Calculated properties

gaseous SO2Br2, name: dibromodioxosulfur | ωB97M-V//ωB97X-D3(BJ) (remark: not checked against measurements) | ionisation energy (vertical): 11.36 eV | adiabatic ionization energy: 11.00 eV | vertical first electron affinity: 1.66 eV | adiabatic electron affinity (EA_a): 3.15 eV | first VDE of the corresponding monoanion: 4.41 eV
bare β-Si3N4(0001), surface Si atom (bonded to 3 N, and to Br of the adsorbate; 0.3 Å below the adsorbate-free surface's top heavy atom) beside intact adsorbed HBr, coverage 0.67 per nm² | HSE06 ΔSCF on r2SCAN+rVV10 geometries (remark: its lab check passed, but had no case like this; the surface is metastable, as it has a lower form; at best metastable, as a reacted form is lower) | silicon 2p3/2 ionisation energy referred to the adsorbate-free surface's vacuum level after calibration against a single measured line: 107.27 eV | binding energy offset of the silicon 2p3/2 photoemission peak from the substrate's own peak: 0.46 eV
RuO2 adsorbed on CsCl-type RuSi(110) with Ru/Si termination | r2SCAN+rVV10//rev-vdW-DF2 (remark: the same calculation in rev-vdW-DF2 missed its lab check; the surface itself rearranges) | adsorbate binding energy (negative = attractive): -5.26 eV | formation energy (reference species: Ru(s), H2O(g), H2(g)): 1.24 eV
amorphous multicomponent oxide with In, Ga and Zn cations in a mole ratio of 3:1:1, O atom (bonded to 4 In; 3.34 Å from the defect) at interstitial H (charge -1; as a hydroxyl; nearest metals In at 2.7 Å, In at 2.7 Å, In at 2.9 Å, In at 3.0 Å and Ga at 3.0 Å) | LAK on r2SCAN geometries (remark: such values missed their lab check; a learned potential made the glass; metals trap two of the electrons, and in HSE06 such forms are almost never as stable as charge +1) | NQCC C_Q for ¹⁷O: -1.64 MHz
amorphous multicomponent oxide with In, Ga and Zn cations in a mole ratio of 5:1:6, O atom (bonded to 3 In and 1 Zn at 2.00 to 2.24 Å), defect-free, quenched sample 1 | HSE06 on r2SCAN geometries (remark: such values missed their lab check; a learned potential made the glass) | NQCC C_Q for ¹⁷O: -2.23 MHz
gas-phase electron-impact dissociative ionization HfF4(NH3) + e⁻ → F⁺ + HfF3(NH3) + 2e⁻ | PBE0-D3(BJ)//ωB97X-D3(BJ) (remark: not checked against measurements) | thermochemical threshold at 0 K: 24.29 eV
isolated neutral Y–Os diatomic system, lowest electronic state found, relative to the separate atoms | scalar-relativistic PBE0 (remark: not checked against measurements) | interatomic potential at 0.35 Å: 9996.5 eV | interatomic potential at 0.4 Å: 6872.0 eV | interatomic potential at 0.45 Å: 4827.6 eV | interatomic potential at 0.5 Å: 3412.5 eV | interatomic potential at 0.6 Å: 1806.3 eV | interatomic potential at 0.7 Å: 1035.1 eV
AlN, Na_Al, charge -2 | DFT (PBEsol) | minimum principal value of the onsite force-constant tensor Φii of the sodium atom: 7.6 eV/Å² | on-site force constant of Na along the intermediate principal axis: 9.4 eV/Å² | on-site force constant of Na along the stiffest direction: 9.4 eV/Å²
amorphous HfO2 with 6.7 OH per nm², reaction [C4H9O3P]H* + MoO2Cl2 → [C4H9O3P]MoOCl2(OH)* at a full inhibitor layer of butylphosphonic acid (bound by BuPO3H2 + OH* → PC4H10O3* + H2O; 3.3 per nm²), less one molecule per cell,, 1.19 nm² cell, gas at 10 Pa | transition-state theory on HSE06-D3(BJ)//r2SCAN+rVV10 (remark: not checked against measurements; one patch of a glass that a learned potential made; with estimated vibrations) | log10[k(400 °C)/s⁻¹] for the adsorbed precursor state reacting: 1.6
gaseous Zn(tBu), name: (tert-butyl)zinc | ωB97X-D3(BJ) | distance between the central Zn atom and a coordinating C atom: 2.109 Å
thermal ALD of Mo on Mo(321) from Mo(N(CH3)2)4, then O3, then H2, doses: 10 Pa for 2 s then 100 Pa for 10 s then 100 Pa for 10 s, with 5 s purges | a mean-field microkinetic model on optB88-vdW//rev-vdW-DF2 (worse than guessing on published processes) (remark: this model missed its lab check; every site acts as a step edge in the model; the model has no sink for the precursor's carbon, so any that stays limits growth; saturation is unsure, as dense layers rebuild the surface; self-limited growth) | net Mo GPC at 400 °C: 1.6 atoms/nm²
alpha-quartz SiO2 (P3221), interstitial O next to interstitial O, charge 0, spin 1, about C1 symmetry, nucleus: O with 1 O at 1.20 Å, part of the defect, 1.2 Å from the atom with the most spin | HSE06 hybrid DFT | isotropic hyperfine parameter a for ¹⁷O: -33.5 MHz | A_dip(¹⁷O) (A∥ = A_iso + 2A_dip): 43.9 MHz | oxygen-17 quadrupole coupling constant (QCC): -8.78 MHz | ηQ: 0.12 | site spin magnetisation (Voronoi-cell integration): 0.930 electrons | atomic s spin population ρs (PAW sphere): 0.013 electrons